Simulation summary

Task: estimate the BLYP result for La2FeAlO6 (P4/mmm) (at 5 GPa).
Answer: D(E) averaged from about 0.2 eV below to about 0.2 eV above E_F 0.249 states/eV per atom and spin polarisation of the electronic states near the Fermi level -57.91 %

Task: estimate the AM05 result for TiAl (P-6m2).
Answer: D(E) averaged from about 0.2 eV below to about 0.2 eV above E_F 1.253 states/eV per atom, average Fermi velocity 2.976 10⁵ m/s, largest atomic spin magnetic moment 0.000 μB and ΔE relative to the CuPt-type structure -63.90 meV/atom

Q: What does WC give for Ba2TiSbS6 (P-3m1)?
A: The D(E) averaged from about 0.2 eV below to about 0.2 eV above E_F is 0.165 states/eV per atom.

Task: estimate the DFT-LDA result for Pt2GeSi (P21/m) ([010], [001] shear strain component = +3.38%).
Answer: D(E) averaged from about 0.2 eV below to about 0.2 eV above E_F 0.272 states/eV per atom

Q: What does DFT (PBEsol) give for Ta (Im-3m) (+2.4% uniaxial strain along [110], other dimensions held)?
A: The D(E) averaged from about 0.2 eV below to about 0.2 eV above E_F is 1.383 states/eV per atom and the average Fermi velocity is 5.729 10⁵ m/s.

Task: estimate the r2SCAN+rVV10 result for WReSe2Te2 (P-6m2).
Answer: D(E) averaged from about 0.2 eV below to about 0.2 eV above E_F 0.374 states/eV per atom

Q: What does SCAN give for HfNbN2 (P4/mmm)?
A: The D(E) averaged from about 0.2 eV below to about 0.2 eV above E_F is 0.409 states/eV per atom and the average Fermi velocity is 8.920 10⁵ m/s.

Task: estimate the PBEsol+D3(BJ) result for InAlAsSb (R3m).
Answer: D(E) averaged from about 0.2 eV below to about 0.2 eV above E_F 0.468 states/eV per atom

Task: estimate the WC result for GeS (P63/mmc).
Answer: D(E) averaged from about 0.2 eV below to about 0.2 eV above E_F 0.143 states/eV per atom

Task: estimate the DFT (PBE) result for NaLaAg2Zn2 (Cm) (-0.8% uniaxial deformation along [010]).
Answer: D(E) averaged from about 0.2 eV below to about 0.2 eV above E_F 0.634 states/eV per atom, elastic strain energy 0.329 meV/atom and uniaxial stress (+ tensile, − compressive) -0.490 GPa

Q: What does DFT (PBE) give for MnRh2Lu (Fm-3m) (on the lattice of MnRh2Ti)?
A: The D(E) averaged from about 0.2 eV below to about 0.2 eV above E_F is 0.425 states/eV per atom, the average Fermi velocity is 2.854 10⁵ m/s, the spin polarisation of the electronic states near the Fermi level is 37.32 % and the largest atomic spin magnetic moment is 3.591 μB.

Q: What does DFT (PBEsol) give for NbSeF2 (P4/mmm) (lattice fixed to that of NbSF2)?
A: The D(E) averaged from about 0.2 eV below to about 0.2 eV above E_F is 0.469 states/eV per atom and the average Fermi velocity is 5.092 10⁵ m/s.